According to r²SCAN, Sr3La (space group P-6m2) has a ρ × λ (worst axis) of 344 ×10⁻¹⁶ Ω m² and a degree of spin polarization of the current of 96 %.